When monoclinic BaSrPbS4 (No. 11) is calculated with HSE06, the energy at which optical absorption first reaches 10 per micrometre is 2.888 eV, the reflectance at 589 nm is 19.16 %, the refractive index at 589 nm is 2.557, the Im(ñ) at 589 nm is 0.003, the refractive index at 193 nm is 2.259 and the Im(ñ) at 193 nm is 1.460.
We ran HSE06 on tetragonal Ag4TiTe4 (No. 121) and found that its energy at which optical absorption first reaches 10 per micrometre is 2.141 eV, its reflectance at 589 nm is 33.53 %, its refractive index at 589 nm is 3.705, its Im(ñ) at 589 nm is 0.400, its refractive index at 193 nm is 2.217 and its Im(ñ) at 193 nm is 1.675.
We ran PBEsol on orthorhombic YScS3 (No. 63) and found that its energy at which optical absorption first reaches 10 per micrometre is 2.312 eV, its reflectance at 589 nm is 31.33 %, its refractive index at 589 nm is 3.513, its Im(ñ) at 589 nm is 0.313, its refractive index at 193 nm is 1.872 and its Im(ñ) at 193 nm is 2.125.
When Cs3KTe2Cl8I4 (P-4m2) is calculated with HSE06, the energy at which optical absorption first reaches 10 per micrometre is 2.617 eV, the reflectance at 589 nm is 17.54 %, the refractive index at 589 nm is 2.441, the Im(ñ) at 589 nm is 0.000, the refractive index at 193 nm is 1.094 and the Im(ñ) at 193 nm is 0.998.
We ran HSE06 on triclinic Na2Li2HfO4 (No. 2) and found that its energy at which optical absorption first reaches 10 per micrometre is 5.679 eV, its reflectance at 589 nm is 7.061 %, its refractive index at 589 nm is 1.724, its Im(ñ) at 589 nm is 0.000, its refractive index at 193 nm is 2.071 and its Im(ñ) at 193 nm is 0.295.
When a germanium-on-beryllium substitution (Ge_Be) in tetragonal beryllium oxide (BeO) (No. 136) (1 out of 16) is calculated with r2SCAN, the energy at which optical absorption first reaches 10 per micrometre is 4.265 eV, the reflectance at 589 nm is 8.268 %, the refractive index at 589 nm is 1.807, the Im(ñ) at 589 nm is 0.000, the refractive index at 193 nm is 1.796 and the Im(ñ) at 193 nm is 0.057.
We ran HSEsol on tetragonal ZrTiSi2O8 (No. 119) and found that its energy at which optical absorption first reaches 10 per micrometre is 4.648 eV, its reflectance at 589 nm is 11.89 %, its refractive index at 589 nm is 2.053, its Im(ñ) at 589 nm is 0.000, its refractive index at 193 nm is 2.064 and its Im(ñ) at 193 nm is 0.740.
When orthorhombic Si2As2O (No. 36) is calculated with HSE06, the energy at which optical absorption first reaches 10 per micrometre is 3.168 eV, the reflectance at 589 nm is 24.57 %, the refractive index at 589 nm is 2.966, the Im(ñ) at 589 nm is 0.015, the refractive index at 193 nm is 2.114 and the Im(ñ) at 193 nm is 2.257.
We ran r²SCAN+D4 on InAlGa3Sb5 (Cm) and found that its energy at which optical absorption first reaches 10 per micrometre is 1.662 eV, its reflectance at 589 nm is 42.53 %, its refractive index at 589 nm is 4.178, its refractive index at 193 nm is 0.805 and its Im(ñ) at 193 nm is 2.283.
We ran rev-vdW-DF2 on Al2Ga2TeSeS2 (Cm) and found that its energy at which optical absorption first reaches 10 per micrometre is 2.528 eV, its reflectance at 589 nm is 28.87 %, its refractive index at 589 nm is 3.317, its Im(ñ) at 589 nm is 0.128, its refractive index at 193 nm is 1.492 and its Im(ñ) at 193 nm is 2.314.
When VGeO4 (I41md) is calculated with SCAN, the energy at which optical absorption first reaches 10 per micrometre is 2.306 eV, the reflectance at 589 nm is 25.80 %, the refractive index at 589 nm is 3.050, the Im(ñ) at 589 nm is 0.203, the refractive index at 193 nm is 2.313 and the Im(ñ) at 193 nm is 1.256.
When monoclinic Y2Ag2ZrTiS8 (No. 12) is calculated with HSE06, the energy at which optical absorption first reaches 10 per micrometre is 2.543 eV, the reflectance at 589 nm is 25.49 %, the refractive index at 589 nm is 3.017, the Im(ñ) at 589 nm is 0.243, the refractive index at 193 nm is 2.169 and the Im(ñ) at 193 nm is 1.217.
We ran PBEsol on delafossite copper gallium oxide and found that its energy at which optical absorption first reaches 10 per micrometre is 2.566 eV, its reflectance at 589 nm is 22.60 %, its refractive index at 589 nm is 2.812, its Im(ñ) at 589 nm is 0.014, its refractive index at 193 nm is 1.685 and its Im(ñ) at 193 nm is 1.071.
We ran r2SCAN on orthorhombic-II zirconium dioxide and found that its energy at which optical absorption first reaches 10 per micrometre is 5.056 eV, its reflectance at 589 nm is 17.61 %, its refractive index at 589 nm is 2.446, its Im(ñ) at 589 nm is 0.000 and its Im(ñ) at 193 nm is 1.088. When ZrO2 (cubic, Fm-3m) is measured, the refractive index is 2.18 (single crystal, at 589 nm, synthetic gem cubic zirconia).
When monoclinic YScGa6Al4N12 (No. 5) is calculated with RS-DDH, the energy at which optical absorption first reaches 10 per micrometre is 4.777 eV, the reflectance at 589 nm is 14.91 %, the refractive index at 589 nm is 2.258, the Im(ñ) at 589 nm is 0.000, the refractive index at 193 nm is 3.064 and the Im(ñ) at 193 nm is 0.792.
When monoclinic Mg4SnSeS2Te2 (No. 6) is calculated with PBEsol, the energy at which optical absorption first reaches 10 per micrometre is 1.879 eV, the reflectance at 589 nm is 39.44 %, the refractive index at 589 nm is 4.159, the Im(ñ) at 589 nm is 0.924, the refractive index at 193 nm is 1.603 and the Im(ñ) at 193 nm is 2.492.
We ran MS0 on monoclinic CdAl4As2P2S (No. 6) and found that its energy at which optical absorption first reaches 10 per micrometre is 3.575 eV, its reflectance at 589 nm is 23.32 %, its refractive index at 589 nm is 2.868, its Im(ñ) at 589 nm is 0.000, its refractive index at 193 nm is 1.870 and its Im(ñ) at 193 nm is 2.572.
We ran PBE0 on trigonal Ba2MgH6 (No. 164) and found that its energy at which optical absorption first reaches 10 per micrometre is 4.958 eV, its reflectance at 589 nm is 11.63 %, its refractive index at 589 nm is 2.035, its Im(ñ) at 589 nm is 0.000, its refractive index at 193 nm is 2.503 and its Im(ñ) at 193 nm is 1.237.
When rhombohedral Ge2O3 (No. 148) is calculated with r²SCAN+rVV10, the energy at which optical absorption first reaches 10 per micrometre is 3.877 eV, the reflectance at 589 nm is 13.16 %, the refractive index at 589 nm is 2.139, the Im(ñ) at 589 nm is 0.000, the refractive index at 193 nm is 1.920 and the Im(ñ) at 193 nm is 0.913.
We ran r2SCAN on monoclinic Cu2ZnGa2Se3S2 (No. 8) and found that its energy at which optical absorption first reaches 10 per micrometre is 2.219 eV, its reflectance at 589 nm is 26.59 %, its refractive index at 589 nm is 3.058, its Im(ñ) at 589 nm is 0.439, its refractive index at 193 nm is 2.439 and its Im(ñ) at 193 nm is 2.040.
When monoclinic Zn4S3Te (No. 8) is calculated with N12, the energy at which optical absorption first reaches 10 per micrometre is 3.232 eV, the reflectance at 589 nm is 22.22 %, the refractive index at 589 nm is 2.783, the Im(ñ) at 589 nm is 0.042, the refractive index at 193 nm is 1.981 and the Im(ñ) at 193 nm is 2.445.
When monoclinic ZnYInGeN4 (No. 5) is calculated with PBEsol, the energy at which optical absorption first reaches 10 per micrometre is 2.728 eV, the reflectance at 589 nm is 24.72 %, the refractive index at 589 nm is 2.929, the Im(ñ) at 589 nm is 0.355, the refractive index at 193 nm is 1.956 and the Im(ñ) at 193 nm is 1.824.
When triclinic CoRh3As4P4 (No. 1) is calculated with optPBE-vdW, the energy at which optical absorption first reaches 10 per micrometre is 1.020 eV, the reflectance at 589 nm is 49.89 %, the refractive index at 589 nm is 5.127, the Im(ñ) at 589 nm is 1.840, the refractive index at 193 nm is 1.496 and the Im(ñ) at 193 nm is 2.438.
When orthorhombic CsHg2TlSe4 (No. 23) is calculated with LAK, the energy at which optical absorption first reaches 10 per micrometre is 2.187 eV, the reflectance at 589 nm is 28.92 %, the refractive index at 589 nm is 3.305, the Im(ñ) at 589 nm is 0.260, the refractive index at 193 nm is 1.728 and the Im(ñ) at 193 nm is 1.294.